Computed values

## BiBr3 (space group C2/m), sheet, 1 layer
PBE+D3(BJ) results
conduction band minimum below the vacuum level: 4.18 eV

## tetragonal Pb2SeS (space group P4/mmm), (110) facet, film 12.2 angstroms in thickness
PBE results
conduction band minimum below the vacuum level: 3.33 eV

## wurtzite magnesium monoxide (space group P6_3mc), (11-20) facet, film 13.2 angstroms in thickness
r²SCAN+D4 results
conduction band minimum below the vacuum level: 2.02 eV
expt.: MgO (rocksalt, Fm-3m): electron affinity 0.85 eV (300 K)

## orthorhombic BaAg2SnSe4 (barium silver tin selenide) (space group I222), (010) facet, film 11.6 angstroms in thickness
HSE06@PBE results
conduction band minimum below the vacuum level: 4.07 eV

## zinc-blende cadmium(II) selenide (space group F-43m), (110) facet, film 8.6 angstroms in thickness
LDA results
conduction band minimum below the vacuum level: 4.54 eV
expt.: CdSe (wurtzite, P63mc): electron affinity 4.95 eV (300 K)

## Al2PAs (space group R3m), (11-20) surface, 9.9 Å film
PBE results
conduction band minimum below the vacuum level: 4.58 eV

## tetragonal caesium lead bromide (CsPbBr3) (space group I4/mcm), (100) facet, film 11.9 angstroms in thickness
PBE results
conduction band minimum below the vacuum level: 3.25 eV

## orthorhombic ScInN2 (scandium indium nitride) (space group Pmmn), (010) facet, film 6.9 angstroms in thickness
PBEsol results
conduction band minimum below the vacuum level: 2.90 eV

## GaAlP2 (space group P3m1), (11-20) surface, 7.7 Å film
PBEsol results
conduction band minimum below the vacuum level: 3.94 eV

## rhombohedral InGaSSe (space group R3m), 2D slab, 4-layer stack
PBE+D3(BJ) results
remark: doubtful
conduction band minimum below the vacuum level: 4.74 eV

## alpha-cristobalite silicon(IV) oxide (space group P4_12_12), (001) facet, film 8.5 angstroms in thickness
r²SCAN+rVV10 results
conduction band minimum below the vacuum level: 3.90 eV
expt.: SiO2 (amorphous): electron affinity 0.9 eV (298 K)

## orthorhombic SnGe2C3 (space group Imm2), (010) facet, slab thickness 20.0 Å, H-passivated
HSE06@PBE results
conduction band minimum below the vacuum level: 2.35 eV

## 1T-hafnium(IV) sulfide (space group P-3m1), 2D slab, 4-layer stack
LDA results
conduction band minimum below the vacuum level: 5.53 eV

## orthorhombic GeSc2SeTe3 (space group Imm2), (010) facet, film 8.8 angstroms in thickness
rVV10 results
conduction band minimum below the vacuum level: 4.21 eV

## trigonal MoSeTe (space group P-3m1), 2D slab, 2-layer stack
rev-vdW-DF2 results
conduction band minimum below the vacuum level: 4.59 eV

## CuI (space group P4/nmm), sheet, 1 layer
LDA results
conduction band minimum below the vacuum level: 2.30 eV
expt.: CuI (F-43m): electron affinity 2.1 eV